First-principles data

When AgMgGaSe₃ (space group No. 8) is calculated with r²SCAN+rVV10, the G-modulus is 15 GPa and the Young's modulus E is 42 GPa.

We ran r²SCAN on ScTi₆Ru₇ (space group No. 148) and found that its mass per unit volume is 8.41 g cm⁻³, its energy above the lowest-energy combination of other phases is 4 meV/atom, its cohesive energy Ec is 6.25 eV atom⁻¹ and its density of states at the Fermi level is 0.23 per eV per atom.

When the (110) surface of Mg2SiO4 (space group Fd-3m) is calculated with r²SCAN, the surface formation energy is 1.97 J/m^2.

We ran r²SCAN+rVV10 on NbPdTe₄ (space group No. 124) and found that its E_f is -0.36 eV atom⁻¹.

When the (0001) surface of Fe3SnGe (space group R-3m) is calculated with r²SCAN, the E_vac − EF is 4.70 eV.

When Al₂Si₂Te₇ (space group No. 5) is calculated with r²SCAN, the total magnetic moment per atom is 0.00 Bohr magnetons per atom.

When Ta₂Co₂GaAs (space group No. 122) is calculated with r²SCAN, the mass per unit volume is 11.41 g cm⁻³, the energy above the lowest-energy combination of other phases is 2 meV/atom and the cohesive energy Ec is 5.64 eV atom⁻¹.

We ran r²SCAN on Ca₂Mg₉Rh₄ (space group No. 139) and found that its E_f is -0.35 eV atom⁻¹.

When Sm₂Ge₂O₇ (space group No. 62) is calculated with HSE06 (remark: 4f levels left out), the calculated Eg^dir is 5.67 eV and the calculated electronic band gap Eg with SOC included is 5.67 eV.

We ran r²SCAN on Cu in dilute solid solution in ScCo₃C (space group No. 221) and found that its solution energy of Cu is 0.65 eV, its copper solution energy E_sol at saturation is 0.75 eV, its Cu impurity relaxation volume Ω_rel is 3.9 Å3 and its enthalpy of solution at saturation relative to that from the pure element is 0.09 eV.

We ran r²SCAN+rVV10 on RaAg₂GeS₄ (space group No. 40) and found that its total magnetic moment per atom is 0.00 Bohr magnetons per atom.

We ran r²SCAN+U on CuMg₁₁Ni₁₂O₂₄ (space group No. 12) and found that its G-modulus is 100 GPa and its Young's modulus E is 255 GPa.

When the (104) surface of MnMoN₂ (space group No. 57) is calculated with r²SCAN, the surface formation energy is 2.28 J/m^2.

When the (320) surface of ZnTiN2 (space group Pna21) is calculated with r²SCAN (remark: may be polar), the surface formation energy is 1.87 J/m^2.

We ran r²SCAN+rVV10 on Cs2Au3 (space group Cmce) and found that its total magnetic moment per atom is 0.00 Bohr magnetons per atom.

We ran r²SCAN+rVV10 on LaTeCl (space group No. 62) and found that its calculated band gap Eg is 1.18 eV.